Calculated properties

| Compound | System | Method | Remark | Result |
|---|---|---|---|---|
| low-density amorphous InGaZnO4 (5.53 g/cm³) | O atom (bonded to 1 In, 1 Ga and 1 Zn at 1.84 to 2.07 Å), quenched structure 8, no defects | r2SCAN with semicore states | such values missed their lab check; a learned potential made the glass | ¹⁷O NMR quadrupolar coupling parameter C_Q 5.33 MHz |
| formation of the NH3⁺/TiF3⁻ ion pair in electron collisions with free TiF3(NH3) molecules | - | PBE0-D3(BJ)//ωB97X-D3(BJ) | not checked against measurements | thermodynamic energy threshold E_thr at 0 K 10.11 eV |
| a-In–Ga–Zn–O with cation ratio In:Ga:Zn = 3:2:1 | 12 Zn atoms, quenched structure 1, no defects | r2SCAN | such values missed their lab check; a learned potential made the glass | overall mean magnitude of the ⁶⁷Zn NMR quadrupolar coupling C_Q 21.3 MHz; ⟨abs(C_Q)⟩ of ⁶⁷Zn over the 8 sites with 4 Zn–O bonds each 23.1 MHz; ⟨abs(C_Q)⟩ of ⁶⁷Zn over the 4 sites with 5 Zn–O bonds each 17.7 MHz |
| amorphous Ga2O3 | Ga atom (bonded to 5 O; 3.53 Å from the defect) at an O vacancy (charge +2; the missing O was bonded to 3 Ga; nearest metals Ga at 2.4 Å, Ga at 2.4 Å, Ga at 3.0 Å, Ga at 3.2 Å and Ga at 3.5 Å) | r2SCAN | not checked against measurements; a learned potential made the glass; includes a lasting rearrangement of the glass; without the cell's charged background, about 0.2 eV higher per unit of positive charge; with the core hole its sign may differ | Ga 1s binding energy shift in the initial-state approximation, relative to the Ga mean in the pristine film 0.23 eV; Ga 1s binding energy shift in the initial-state approximation, relative to the same atom without the defect 0.08 eV |
| clean TiN(100) surface | Ru atom (in C8H10O2Ru; bonded to 6 C, and to Ti of the surface) of the adsorbed product of the step Ru(dmbd)(CO)3 → Ru(dmbd)(CO)2* + CO* (dmbd = 2,3-dimethylbutadiene), adsorbed at a surface density of 0.86 × 10¹⁴ per cm² | PBEsol ΔSCF on r2SCAN+rVV10 geometries | its lab check passed, but had no case like this; its calibration, in a metal, may not carry over; the product may have lower forms; less sure for a transition metal in a compound | Ru 3d5/2 XPS peak position on a Fermi-referenced binding-energy scale calibrated with one measured line 280.34 eV |
| amorphous Ga-Zn-O with Ga:Zn = 1:5 | Ga atom (bonded to 4 O; 3.92 Å from the defect) at interstitial H (charge -1; as H on metal; nearest metals Zn at 1.6 Å, Zn at 2.7 Å, Zn at 2.8 Å, Zn at 3.0 Å and Zn at 3.2 Å) | r2SCAN | not checked against measurements; a learned potential made the glass; usually not the lowest form at this charge; includes a lasting rearrangement of the glass; without the cell's charged background, about 0.2 eV higher per unit of positive charge; with the core hole its sign may differ | Ga 1s binding energy shift in the initial-state approximation, relative to the Ga mean in the pristine film 0.06 eV; Ga 1s binding energy shift in the initial-state approximation, relative to the same atom without the defect -0.09 eV |
| gas-phase dissociative electron attachment e⁻ + Nb(NtBu)(OH)2 → Nb(NtBu)(OH) + OH⁻ | - | PBE0-D3(BJ)//ωB97X-D3(BJ) | not checked against measurements; a ground state's spin is unsure | thermodynamic energy threshold E_thr at 0 K 3.64 eV |
| 5L WS2 (AbA BcB AbA BaB AbA) | stacking listed bottom to top, anions in uppercase | r2SCAN+rVV10 | not checked against measurements | vacuum-aligned VBM at Γ (upper-side vacuum) -5.307 eV; layer 1 contribution to the VBM (layers counted from the bottom) 9 %; layer 2 contribution to the VBM (layers counted from the bottom) 36 %; layer 3 contribution to the VBM (layers counted from the bottom) 35 %; layer 4 contribution to the VBM (layers counted from the bottom) 17 %; layer 5 contribution to the VBM (layers counted from the bottom) 3 % |